Calculations on the product complex of the gas-phase reaction Mo(N(CH3)2)4 + cyclo[NHSiH2NHSiH2] → Mo(cyclo[NSiH2NHSiH2])(N(CH3)2)3 + HN(CH3)2 (singlet; second reactant: a molecular model of a silazane ring of two Si; surface modeled: silicon nitride) with ωB97X-D3(BJ) yield a Mo-N distance (bond that the reaction breaks) of 3.40 Å, a Mo-N Mayer bond order (bond that the reaction breaks) of 0.00, a H-N distance (bond that the reaction breaks) of 2.71 Å, a H-N Mayer bond order (bond that the reaction breaks) of 0.00, a Mo-N distance (bond that the reaction forms) of 1.95 Å and a Mo-N Mayer bond order (bond that the reaction forms) of 0.94.

With hybrid DFT (HSE06), we obtain for Fe migration by the interstitial mechanism in cubic Y2O3 in Ia-3 (path: the lowest for long-range travel, charge +3) (remark: the supercell may bias an open shell's anisotropy; not checked against measurements) a lowest principal value of the saddle's elastic dipole less the ground state's orientation average (positive if it expands the crystal) of -9.9 eV, a middle principal value of the saddle's elastic dipole less the ground state's orientation average (positive if it expands the crystal) of 0.4 eV and a highest principal value of the saddle's elastic dipole less the ground state's orientation average (positive if it expands the crystal) of 3.0 eV.

Calculations on the gas-phase abstraction Ni(tmeda)Cl2 + NH2 → Ni(CH3N(CH2)CH2CH2N(CH3)CH3)Cl2 + NH3 (tmeda: tetramethylethylenediamine) with ωB97M-V//ωB97X-D3(BJ) (remark: this method missed its lab check on transition metals' reaction enthalpies; spin-contaminated) yield a reaction enthalpy at 298 K of -91.8 kJ/mol, a Gibbs energy of reaction at 100 °C and 1 bar of -91.1 kJ/mol, a Gibbs energy of reaction at 200 °C and 1 bar of -90.8 kJ/mol, a Gibbs energy of reaction at 300 °C and 1 bar of -90.4 kJ/mol and a Gibbs energy of reaction at 400 °C and 1 bar of -89.9 kJ/mol.

Calculations on Cl substituting for Si at the coincidence interface of C54 TiSi2(001) with bcc Ta(110) (one solute atom per 1.18 nm², matched at 6:15 surface cells, rotated by 10.7°, Ta strained by 1.6% and 0.2%, with a the shortest axis and c the longest) with DFT (r2SCAN) (remark: not checked against measurements; an idealized interface, with no sites tried inside the Ta) yield a segregation energy from a substitutional site in bulk TiSi2 (negative if bound) (most stable site) of -1.03 eV.

Calculations on a single Hf adatom at an A step (with a square microfacet) of Cu(111) with transition-state theory on r2SCAN+rVV10 (remark: this method missed its lab check on barriers; the adatom is metastable, as it's lower once it enters or rearranges the surface) yield a rate per path of hopping along the step's foot (25 °C) of 1.3e+08 s⁻¹, a rate per path of hopping along the step's foot (100 °C) of 8.7e+08 s⁻¹, a rate per path of hopping along the step's foot (250 °C) of 7.8e+09 s⁻¹ and a rate per path of hopping along the step's foot (400 °C) of 2.7e+10 s⁻¹.

With r2SCAN with a full core hole, we obtain for an O atom (neighbours Ga at 1.87 Å (which has 4 O), Ga at 1.87 Å (4 O), Ga at 2.07 Å (3 O); 3.14 Å from the defect) at an O vacancy (charge 0; the missing O was bonded to 3 Ga; nearest metals Ga at 1.4 Å, Ga at 1.5 Å, Ga at 2.8 Å, Ga at 3.4 Å and Ga at 3.6 Å) in amorphous Ga-Zn-O with Ga:Zn = 2:1 (spectral broadening 1 eV, measured ZnO peak used as the energy calibration standard) (remark: not checked against measurements; a learned potential made the glass; includes a lasting rearrangement of the glass) a peak cross-section of the O K-edge absorption (the only peak) of 1.31 Mb.

With PBEsol ΔSCF on r2SCAN+rVV10 geometries, we obtain for a surface C atom (bonded to 3 H, and to S of the adsorbate; 1.2 Å below the adsorbate-free surface's top heavy atom) beside reacted atomic S (turned into CH3S (with CH3 from the slab, on Si)) on α-cristobalite SiO2(101) with OSiMe3 and OH coverages of 2.4 and 2.4 nm⁻² (at a coverage of 0.61/nm²) (remark: its lab check passed, but had no case like this; one of several forms of this termination; other products may be lower) a core-level C 1s binding energy (from the vacuum level of the adsorbate-free surface, calibrated to one measured line) of 289.85 eV.

Calculations on the aqueous oxidation of the Si-H bond of SiH(GeH3)2-H (a cluster model of SiGe) by H2O2 with HCl (3 further explicit waters, etchant at 1 mol/L, its parts already together, one-step oxidation) with ωB97M-V/SMD//B3LYP-D4 (remark: this method missed its lab check; probably too high, as this functional overestimates saddles with a long O-O bond) yield a Gibbs energy barrier at 25 °C (largest rise from the reactants or any minimum reached first) of 141.9 kJ/mol and a log10 of the Eyring rate per bond in s⁻¹ (25 °C, 1 mol/L of preassociated etchant) of -12.1.

With r2SCAN on HSE06 geometries, we obtain for W on the Hf site in Hf1 O2 in Pca2_1 (charge +1, spin 1/2, about C1 symmetry, nucleus: Hf with 7 O at 2.02 to 2.24 Å, 3.39 Å from the atom with the most spin) (remark: the electron may be partly the host's own) a net spin on the atom (in its Voronoi cell) of 0.007 electrons.

With TASK, we obtain for a Si vacancy with added 3 H near the interface of SiO2 on Si0.75Ge0.25(001) strained to Si (3.5 Å into the Si0.75Ge0.25 from interface 1) (remark: one site in one model; the same calculation in HSE06 missed its lab check) a transition level above valence band of Si0.75Ge0.25 (0/-1) of 0.42 eV.

With r2SCAN ΔSCF, we obtain for a metal with a share of the trapped electrons at an O vacancy (charge 0) in amorphous In-Zn-O with In:Zn = 1:2 (remark: not checked against measurements; a learned potential made the glass; some sites may ionize in a larger cell; some sites aren't minima in HSE06; some sites include a lasting rearrangement of the glass) a core-level In 3d binding-energy shift (relative to its element's mean in the defect-free film, mean over 21 sites where that is In) of -0.20 eV, a core-level In 3d binding-energy shift (relative to its element's mean in the defect-free film, lowest of 21 sites where that is In) of -0.64 eV, a core-level In 3d binding-energy shift (relative to its element's mean in the defect-free film, highest of 21 sites where that is In) of 0.26 eV, a scatter (1σ) of the core-level In 3d binding-energy shift (over 21 sites where that is In) of 0.27 eV, a core-level In 3d binding-energy shift (relative to its element's mean in the defect-free film, mean over the 6 sites where it's bonded to 3 O) of -0.08 eV and a core-level In 3d binding-energy shift (relative to its element's mean in the defect-free film, mean over the 10 sites where it's bonded to 4 O) of -0.18 eV.

Calculations on Be diffusion via vacancies in Al1 N1 Ti2 in P6_3/mmc (on the Al sublattice, in a pair with one Al vacancy) with RPBE on r2SCAN geometries (remark: not checked against measurements) yield a solute-vacancy binding energy (positive if they attract) of -0.04 eV.

Calculations on cyclo[C(CH)CCCHCH]* → CHC(C)CHCHC* on the Al-terminated (10-11) slab of Ni2Al3 with harmonic transition-state theory on optB88-vdW//rev-vdW-DF2 (remark: the same calculation in rev-vdW-DF2 missed its lab check on barriers; the saddle has no imaginary mode on a rigid slab; the barrier may be too low, as DFT didn't follow the whole path) yield a log10 of the forward rate constant in s⁻¹ (200 °C) of -0.1, a log10 of the forward rate constant in s⁻¹ (300 °C) of 2.2, a log10 of the forward rate constant in s⁻¹ (400 °C) of 3.8 and a log10 of the backward rate constant in s⁻¹ (300 °C) of 5.2.

With HSE06 ΔSCF on r2SCAN geometries, we obtain for an In atom (with a share of the trapped electrons; neighbours O at 2.15, 2.16, 2.22 and 2.22 Å; nearest metal In at 2.73 Å; 2.15 Å from the defect) at an O vacancy holding one H (charge -1; as H on metal; the missing O was bonded to 3 In and 1 Ga; nearest metals In at 2.0 Å, Ga at 2.1 Å, In at 2.2 Å, In at 2.2 Å and Zn at 3.3 Å) in amorphous indium gallium zinc oxide with an atomic ratio of In:Ga:Zn = 3:1:2 (remark: not checked against measurements; a learned potential made the glass; it may ionize in a larger cell; metals trap two of the electrons, and in HSE06 such forms are almost never as stable as charge +1; without the cell's charged background, about 0.2 eV higher per unit of positive charge) a core-level In 3d binding-energy shift (relative to its element's mean in the defect-free film) of -0.52 eV.

With TASK on r2SCAN geometries, we obtain for Si3Ge (P-4m2) with Be on 6.25% of the Ge sites (7.5×10²⁰ cm⁻³) (ordered alloy, periodic array of neutral dopants, at the undoped r2SCAN lattice, no spin-orbit coupling) (remark: the same calculation in HSE06 missed its lab check) an optical effective mass along c (undoped host with as many holes in rigid bands) of 0.344 m_e and an optical effective mass perpendicular to c (undoped host with as many holes in rigid bands) of 0.343 m_e.

Calculations on the reaction Cu(P(CH3)3)(Cp)* → Cu(cyclo[CCHCHCHCH])(P(CH3)3)* + H* on Al-terminated θ-CuAl2(001) precovered with 21.9 Cu per nm² (cell cross-section 1.83 nm^2) with r2SCAN+rVV10//rev-vdW-DF2 (remark: the same calculation in rev-vdW-DF2 missed its lab check on clean surfaces' barriers; an adsorbate's ring lies on the surface, and has nearly left its metal; it may split as it lands; the layer has a lower arrangement that the search missed; the surface itself rearranges; the layer is metastable) yield an activation barrier from the adsorbed reactant of 1.22 eV.

Calculations on an ordered monolayer of the phosphonic acid C11H25O3P (R-PO(OH)2 → RPO3H* + ½ H2, R = undecyl) on pristine (110) face of RuAl (molecular coverage 3.99 nm⁻², 1 per periodic cell) with optB88-vdW on rev-vdW-DF2 geometries (remark: this kind of calculation missed its lab check; r2SCAN+rVV10's magnetism here may be an artefact; such changes were mostly too negative; noisy by about 0.05 eV) yield a change in work function on coating of -1.04 eV.

With optB88-vdW//rev-vdW-DF2, we obtain for SiH2CH3* on Ni/Si-terminated NiSi(111) bearing 0.6 pre-adsorbed 1,4-diisopropyl-1,4-diazabutadiene (iPr-dad) molecules per nm² (1.54 nm² cell, iPr-dad: 1,4-diisopropyl-1,4-diazabutadiene) (remark: the same calculation in rev-vdW-DF2 missed its lab check on clean surfaces) a formation energy (against CH4(g), SiH4(g) and H2(g)) of -0.79 eV.

With RPBE on r2SCAN geometries, we obtain for dissolved Sc in TiAl3 in I4/mmm (rich limits set by the pure elements or spontaneous vacancies, ignoring other compounds) (remark: the same calculation in r2SCAN missed its lab check; this route is in doubt) an equilibrium activation energy of diffusion by Al vacancies, from its most stable site (Ti-rich) of 2.72 eV and an equilibrium activation energy of diffusion by Al vacancies, from its most stable site (Al-rich) of 5.00 eV.

Calculations on a C atom (in C5H5Ru; bonded to H, 2 C and Ru; one of 5 alike) of the adsorbed product of the step O-H* + RuCp2 → O-Ru(C5H5)* + CpH on hydroxylated α-Al2O3(0001), with 15.3 bridging OH per nm² (coverage 0.73 per nm²) with r2SCAN ΔSCF on r2SCAN+rVV10 geometries (remark: not checked against measurements; the product may have lower forms) yield a core-level C 1s binding-energy shift (relative to C bonded to H, 2 C and Ru in gaseous RuCp2) of -1.01 eV and an initial-state part of the C 1s shift (relative to C bonded to H, 2 C and Ru in gaseous RuCp2) of -0.31 eV.

Calculations on an In atom (bonded to 6 O; 3.99 Å from the defect) at interstitial H (charge -1; as a hydroxyl; nearest metals Zn at 2.5 Å, Zn at 2.5 Å, In at 2.6 Å, In at 2.9 Å and In at 3.1 Å) in amorphous In-Zn-O with In:Zn = 1:1 with DFT (r2SCAN) (remark: not checked against measurements; a learned potential made the glass; it may ionize in a larger cell; metals trap two of the electrons, and in HSE06 such forms are almost never as stable as charge +1; includes a lasting rearrangement of the glass; without the cell's charged background, about 0.2 eV higher per unit of positive charge; with the core hole its sign may differ) yield an initial-state In 1s binding-energy shift (relative to its element's mean in the defect-free film) of 0.10 eV and an initial-state In 1s binding-energy shift (relative to the same atom without the defect) of -0.03 eV.

With hybrid DFT (HSE06), we obtain for the H interstitial next to Si on the La site in hexagonal La2O3 in P-3m1 (charge +1, spin 1/2, about C1 symmetry, nucleus: La with 7 O at 2.32 to 2.86 Å, 3.79 Å from the atom with the most spin) (remark: hardly checked against measurements for such a metal; this charge is never the stable one; probably depends on the cell's size; the orbital term is left out, and may be large; the isotropic part lacks core polarization) a principal ¹³⁹La hyperfine value (smallest in size) of 76.7 MHz, a principal ¹³⁹La hyperfine value (middle in size) of 83.4 MHz and a principal ¹³⁹La hyperfine value (largest in size) of 93.8 MHz.

Calculations on a single Ru adatom at a densely packed step edge of Ni(100) with transition-state theory on RPBE (remark: the same calculation in r2SCAN+rVV10 missed its lab check on barriers; the adatom is metastable, as it's lower once it enters or rearranges the surface; the prefactor is assumed, and may be tenfold off) yield a rate per path of descending the step by exchange (25 °C) of 12 s⁻¹, a rate per path of descending the step by exchange (100 °C) of 2300 s⁻¹, a rate per path of descending the step by exchange (250 °C) of 930000 s⁻¹ and a rate per path of descending the step by exchange (400 °C) of 2.6e+07 s⁻¹.

With r2SCAN-D4/SMD//B3LYP-D4, we obtain for wet-chemical Si-Ge bond oxidation in SiGe (Si(GeH3)2(OH)-GeH3 cluster) by aqueous H2O2 containing HCl (microsolvated by 3 additional waters, 1 M etchant with its components preassociated, oxidation via a stepwise route) (remark: this method missed its lab check; a structure keeps a stray imaginary mode; ωB97M-V's barriers for Ge and SiGe are far above those from measured etch rates) a Gibbs energy barrier at 25 °C (largest rise from the reactants or any minimum reached first) of 77.8 kJ/mol and a log10 of the Eyring rate per bond in s⁻¹ (25 °C, 1 mol/L of preassociated etchant) of -0.8.

Calculations on H_i point defect near the interface of a-Al2O3 on a-Si3N4 (3.8 Å inside a-Si3N4 from interface 2, coordinated by 1 N (q = +1) or 1 Si (q = -1)) with hybrid DFT (HSE06) (remark: one site in one model; its rebonding leaves an atom further out short of a bond; the H stays a proton, with its electrons on the stack's own atoms; this method missed its lab check) yield an isotropic Si-29 hyperfine coupling of the atom with the most spin (charge state 0) of -1254.5 MHz.

Calculations on the reaction Rh(C2H4)2(acac)* → Rh(CH3C(O)CHC(CH2)O)(C2H4)2* + H* on Rh(211) precovered with 7.9 NH per nm² (1.78 nm² cell, acac: acetylacetonate) with r2SCAN+rVV10//rev-vdW-DF2 (remark: the same calculation in rev-vdW-DF2 missed its lab check on clean surfaces' barriers; the slab's lower magnetic state isn't used) yield an activation barrier from the adsorbed reactant of 1.39 eV and an energy of the transition state relative to the gas-phase reactant of -0.18 eV.

With transition-state theory on RPBE with PBEsol's prefactor, we obtain for a single Fe adatom at a triangular-microfacet step edge (B step) on the (0001) face of Ru (remark: the same calculation in r2SCAN+rVV10 missed its lab check on barriers) a rate per path of hopping along the step's foot (25 °C) of 12000 s⁻¹, a rate per path of hopping along the step's foot (100 °C) of 570000 s⁻¹, a rate per path of hopping along the step's foot (250 °C) of 4.6e+07 s⁻¹ and a rate per path of hopping along the step's foot (400 °C) of 5.2e+08 s⁻¹.

Calculations on Ba on the Bi site in Aurivillius-phase SrBi2Ta2O9 in Cmc2_1 with hybrid DFT (HSE06) (remark: a further charge may be stable; not checked against measurements) yield a highest stable charge of 3 e and a lowest stable charge of -1 e.

With harmonic transition-state theory on rev-vdW-DF2, we obtain for the reaction MoCp(CO)2(NO)* → Mo(CO)2(NO)* + (Cp)* on Mo(321) precovered with 10.8 NH per nm² (cell cross-section 1.67 nm^2) (remark: this method missed its lab check on clean surfaces' barriers; the barrier may be far too high, as the path may not begin at the reactant's lowest pose; only an estimate, as no saddle converged; may be too fast, as any rise to the separated fragments isn't counted) a log10 of the reaction probability per collision from the gas (300 °C, if the layer doesn't block it) of -9.2.

With PBEsol on rescaled r2SCAN geometries, we obtain for the O interstitial in Nb1 Si2 in P6_222 (P_H2O = P_H2 = 1 bar, solid solution only, compounds not considered) (remark: not checked against measurements) a log10 of the solubility in O atoms per host atom (100 °C) of -30.6, a log10 of the solubility in O atoms per host atom (400 °C) of -18.0 and a log10 of the solubility in O atoms per host atom (800 °C) of -11.9.

Calculations on interstitial Nb in amorphous Ti42Si8N50 (largest-void insertion with ionic relaxation, mean of the per-site values) with PBEsol on r2SCAN geometries (remark: not checked against measurements; a learned potential made the glass) yield a solution energy (against bulk Nb) of -0.77 eV.

With LAK on r2SCAN geometries, we obtain for an In atom (neighbours O at 2.10, 2.11, 2.14, 2.19, 2.24 and 2.34 Å; nearest metal Ga at 2.94 Å; 8.13 Å from the defect) at an O vacancy holding one H (charge 0; as H on metal; the missing O was bonded to 2 Ga and 2 Zn; nearest metals Zn at 1.7 Å, Zn at 2.0 Å, Ga at 2.2 Å, Ga at 2.4 Å and Zn at 3.4 Å) in glassy InGaZnO4 (remark: not checked against measurements; a learned potential made the glass; the isotropic part lacks core polarization; this form is never the stable one in HSE06) an isotropic ¹¹⁵In hyperfine coupling of 57.4 MHz, a principal ¹¹⁵In hyperfine value (smallest in size) of 55.0 MHz, a principal ¹¹⁵In hyperfine value (middle in size) of 55.1 MHz and a principal ¹¹⁵In hyperfine value (largest in size) of 62.2 MHz.